1. amorphous InGaZnO4 (cooled at 270 K/ps), In atom (with a share of the trapped electrons; neighbours O at 2.11, 2.14, 2.16 and 2.19 Å; nearest metal In at 2.85 Å; 4.11 Å from the defect) at interstitial H (charge -1; as a hydroxyl; nearest metals Ga at 2.2 Å, In at 2.6 Å, In at 2.6 Å, Zn at 2.9 Å and In at 3.4 Å): r²SCAN ΔSCF (remark: not checked against measurements; a learned potential made the glass; it may ionize in a larger cell; metals trap two of the electrons, and in HSE06 such forms are almost never as stable as charge +1; without the cell's charged background, about 0.2 eV higher per unit of positive charge) In 3d chemical shift in binding energy, referenced to the average of all In sites in the defect-free film -0.28 eV